Q: What does transition-state theory on HSE06-D3(BJ)//r²SCAN+rVV10 with a ωB97M-V cluster correction give for the etch step (*Si)2(*SiBr)SiBr + HCl(g) → (*Si)2SiBrCl + *SiHBr (HCl breaking the Si-Si dimer bond) on dimerized Si(100)-(2×1) with one terminal Si-Br bond per dimer atom (1.18 nm² cell) (remark: r2SCAN+rVV10 missed its lab check on barriers)?
A: The log base 10 of the number of barrier crossings per second per open site from the gas at 25 °C and 1 Torr is -32.4, the log base 10 of the number of barrier crossings per second per open site from the gas at 250 °C and 1 Torr is -17.4, the log base 10 of the number of barrier crossings per second per open site from the gas at 600 °C and 1 Torr is -9.2, the log10 of the rate constant in s⁻¹ for reaction from the adsorbed state at 25 °C is -27.3 and the log10 of the rate constant in s⁻¹ for reaction from the adsorbed state at 250 °C is -11.2.

Task: estimate the transition-state theory on ωB97M-V//r²SCAN+rVV10 result for the etch step (*O)3Si(OH) + H2O(g) → (*O)2Si(OH)2 + *OH (H2O breaking the Si-O back bond) on a-SiO2 with 4.1 OH/nm² (at a site where one Si atom starts bonded to O at 1.60, O at 1.63, O at 1.64, O at 1.64 Å, 1.45 nm² cell) (remark: r2SCAN+rVV10 missed its lab check on barriers; a higher saddle may lie on the way; one patch of a glass that a learned potential made; one site of one small amorphous model; the surface is metastable, as it has a lower form).
Answer: log10 of the rate in s⁻¹ at which a free site reacts over the barrier with the gas at 1 Torr, 25 °C -16.3, log10 of the rate in s⁻¹ at which a free site reacts over the barrier with the gas at 1 Torr, 250 °C -8.6, log10 of the rate in s⁻¹ at which a free site reacts over the barrier with the gas at 1 Torr, 600 °C -4.4, log10 of the rate constant (s⁻¹) from the adsorbed state at 25 °C -14.1, log10 of the rate constant (s⁻¹) from the adsorbed state at 250 °C -2.7 and log10 of the rate constant (s⁻¹) from the adsorbed state at 600 °C 3.3